| Compound | Symmetry | Case | Functional | Remark | Result | experiment |
|---|---|---|---|---|---|---|
| orthorhombic InGaS₃ | Cmc2₁ | - | r2SCAN+rVV10 | - | volume 22.3 Å³/atom | - |
| tetragonal Tl₂PbSnTe₄ | I4̄2m | - | r2SCAN+rVV10 | - | formation energy -0.34 eV/atom | - |
| orthorhombic ZrNbP | Pnma | - | r2SCAN | - | shear modulus 107 GPa; Young's modulus 268 GPa | - |
| monoclinic Lu₃Ni₂ | C2/m | - | r2SCAN | - | formation energy -0.37 eV/atom | - |
| monoclinic NiSiP₄ | P2/m | - | r2SCAN | - | volume 15.0 Å³/atom | - |
| Ag2Ta4O11 | Cm | - | r2SCAN | - | volume 13.0 Å³/atom | - |
| orthorhombic ScNiZn | Pnma | - | PBE | - | energy above competing phases 14 meV/atom | - |
| trigonal TiAuB | P3̄m1 | - | PBE | - | volume 13.2 Å³/atom | - |
| monoclinic NaMn₃O₆ | C2/m | - | r2SCAN+U | - | volume 12.4 Å³/atom | - |
| tetragonal Pb₂ZrTiO₆ | I4mm | - | r2SCANh | - | magnetic moment 0.00 μB/atom | - |
| monoclinic LiBC₂O₆ | C2 | - | HSE06 | - | volume 11.0 Å³/atom | - |
| monoclinic EuB₂O₃F₂ | P2₁ | - | r2SCAN | the magnetic order is undecided | largest atomic moment 6.78 μB; magnetisation 0.87 T; lead of parallel spins over the best other order 0.0 meV per magnetic atom | - |
| NiF2 | R-3m | - | r2SCAN+rVV10 | - | density 4.80 g/cm³; energy above competing phases 98 meV/atom; cohesive energy 4.41 eV/atom | NiF2 (P42/mnm): cohesive energy 4.26 eV per atom (heats of formation); NiF2 (tetragonal, P42/mnm): density 4.7 g/cm³ |
| Cu2Be7Te8 | Pm | - | r2SCAN | - | volume 22.0 Å³/atom | - |
| cubic NaBaGaH₆ | F4̄3m | - | HSE06 | - | calculated least direct gap 2.96 eV | - |
| Na2Al2As2O | P-6m2 | - | HSE06 | - | calculated band gap 2.65 eV | - |
| EuCO3 | R32 | - | r2SCAN+rVV10 | - | largest atomic moment 6.74 μB; magnetisation 1.16 T; lead of parallel spins over the best other order 3 meV per magnetic atom | - |
| Rb2CuSb | Cmcm | - | r2SCAN+rVV10 | - | bulk modulus 19 GPa | - |
| LiIrO3 | C2/m | - | r2SCAN | - | density 7.15 g/cm³; cohesive energy 4.61 eV/atom | - |
| rhombohedral La₂GeI₂ | R3̄m | - | optB86b-vdW | - | magnetic moment 0.00 μB/atom | - |
| cubic Na₂PtHg | F4̄3m | - | r2SCAN | - | formation energy -0.24 eV/atom | - |
| tetragonal double perovskite Ba₂HoTaO₆ | - | - | r2SCAN | - | formation energy -3.50 eV/atom | - |
| cubic MnFeCo₂ | Fm3̄m | - | r2SCAN | - | volume 11.5 Å³/atom | - |
| tetragonal K₂MnI₄ | I4̄2m | - | r2SCAN+U | the magnetic order is undecided | largest atomic moment 4.54 μB; magnetisation 0.14 T; lead of parallel spins over the best other order 0.0 meV per magnetic atom | - |
| TlInS₂-II | - | - | r2SCAN+rVV10 | - | density 6.69 g/cm³; energy above competing phases -41 meV/atom; cohesive energy 3.50 eV/atom | - |
| tetragonal AuAlO₂ | I4̄m2 | - | HSE06 | - | formation energy -1.83 eV/atom | - |
| triclinic Na₅Co₃O₈ | P1 | - | r2SCAN+U | - | magnetic moment 0.12 μB/atom | - |
| monoclinic BaSr₃S₂F₄ | Pm | - | HSE06 | - | calculated band gap 4.58 eV | - |
| monoclinic Li₅Mn₄O₁₀ | C2 | - | r2SCAN+U | - | volume 8.8 Å³/atom | - |
| monoclinic Cd₂ZnI₆ | Pm | spin-restricted | r2SCAN+rVV10 | - | density 5.39 g/cm³; cohesive energy 2.10 eV/atom | - |
| L21 Co₂MnGa | - | - | r2SCAN | - | shear modulus 102 GPa; Young's modulus 261 GPa | - |
| triclinic ScTaO₄ | P1̄ | spin-restricted | r2SCAN | - | density 7.36 g/cm³; cohesive energy 7.36 eV/atom | - |